DFT results

At the DFT code (PBEsol) level, Si: silicon with 1 As and 1 Sb added, and 3 Si removed, in charge state −1, structure a7e9be shows an energy relative to the starting structure of -0.48 eV.

According to HSE06 hybrid DFT, SrO2 in Immm has a calculated E_g (direct) of 4.35 eV.

At the r2SCAN meta-GGA level, a neutral O vacancy in Bi4Si3O12 in I-43d (O-rich) shows an E_f of 4.96 eV.

At the DFT (PBEsol) level, Ga3InAs4 at +1.7% strain shows an energy relative to the phase-separated binaries of 17.3 meV/atom.

At the r2SCAN meta-GGA level, the (331) surface plane of LiPtAl₂ in Fm-3m shows a γ_surf of 1.33 J m-2.

According to r2SCAN meta-GGA, Cu: the Cu(111) surface with 1 Cl, 2 O and 1 H added, structure a87f84 has an energy relative to the starting structure of -0.89 eV.

According to r2SCAN meta-GGA, Ca₃Ni₈Pd in R-3m (remark: the magnetic order is undecided) has a magnetic moment of 0.27 μB/atom.

At the r2SCAN meta-GGA level, Y₅Ni₂Bi in I4/mcm shows a magnetic moment of 0.00 μB/atom.

According to HSE (25% exact exchange in Si, 33% in Ge) defect energies with mass action, Ga-doped (10^19.5 cm⁻³) SiGe with x_Ge = 20% and a growth temperature of 600 °C (remark: an upper limit) has a compensating charge density (log10 of the value in cm⁻³) of 12.

According to the study of a defect (r2SCAN, against HSE06's band edges), the point defect Hᵢ in KLaS₂ in R-3m has a defect formation energy (DFE) with E_F at the center of the band gap, under defect-favoring growth conditions of 1.43 eV.

At the r2SCAN meta-GGA level, TiNb₅Ni₂Si₆ in Imm2 shows an atomic volume of 14.9 Å³ per atom.

According to r2SCAN meta-GGA, L12 Fe₃Ga in Pm-3m has a calculated band-gap energy of 0.00 eV.

At the HSE06 hybrid DFT level, Tl₂PdCl₃F in Amm2 shows a calculated E_g (direct) of 2.77 eV.

According to r2SCAN meta-GGA, PuCoSb₂ in P4/nmm has an atomic volume of 22.9 Å³ per atom.

According to r2SCAN meta-GGA, BaNbAsO5 in Pnma has a formation enthalpy of -2.57 eV per atom.

At the HSE06 momentum matrix elements and transition energies level, C-doped AlN shows an electron radiative capture coefficient of 0.486 10⁻¹³ cm³/s.

At the HSE06 hybrid DFT level, BaLuInTe₄ in Pnma shows a calculated band-gap energy of 1.16 eV.

At the r2SCAN+rVV10 level, the (11-1) surface plane of Li₅TcO₆ in C2/m shows an ionization potential (semilocal DFT) of 6.41 eV and an electron affinity at the semilocal level of 4.72 eV.

According to r2SCAN+rVV10, Cu2HfI6 in C2 has an atomic volume of 32.8 Å³ per atom.

According to DFT (PBE), the B-type NiSi₂ contact to 3 × 10²⁰ cm⁻³ doped Si with 1/3 monolayer of Al in atomic plane 1 has a W_sep of 2.15 J m-2.

At the VASP (PBEsol with hybrid band edges) level, SnS, doped with 10^18.41 cm⁻³ Na, grown at 500 °C with anion share 1 (remark: in holes, at the solubility limit) shows a log₁₀ of the upper limit on doping in cm⁻³ of 20.23.

According to r2SCAN meta-GGA, Be₂PI in Pna2₁ has an atomic volume of 20.0 Å³ per atom.

At the r2SCAN meta-GGA level, LaZnGa in Pnma shows a formation enthalpy of -0.62 eV per atom.

At the r2SCAN+rVV10 level, PbThF₈ in Pc shows a formation enthalpy of -3.27 eV per atom.

At the HSE06 hybrid DFT level, BaMg2Sb2 in Pnma shows a calculated band-gap energy of 1.30 eV.

According to r2SCAN+rVV10, the (112) surface of NbRh in P4/mmm has a γ_surf of 2.84 J m-2.

At the DFT (PBE) level, CoBe₂ in I4/mmm shows an atomic volume of 8.4 Å³ per atom.

According to HSE06 hybrid DFT, chalcopyrite AgGaTe₂ has a calculated E_g (direct) of 1.24 eV. Measurements on it find a band gap of 1.32 eV (chalcopyrite, 298 K, direct).

According to r2SCAN meta-GGA, Lu₂Te₃ in R-3 has an atomic volume of 33.9 Å³ per atom.

According to our DFT code (r2SCAN), MoS₂ with Nb impurities at 10^20.67 cm⁻³, grown at 1100 °C under conditions corresponding to 0.95 on a scale from anion-poor (0) to anion-rich (1) has a log₁₀ of the free-hole density n_h in cm⁻³ of 20.67 and a chemical potential excess over saturation of -0.105 eV.

According to r2SCAN meta-GGA, ThInPo in Pnma has an atomic volume of 31.7 Å³ per atom.

According to DD-r2SCANH with spin-orbit coupling, MgPdF₆ in R-3 has a difference between the lowest direct and fundamental band gaps (E_dir − E_g) in DD-r2SCANH of 0.00 eV.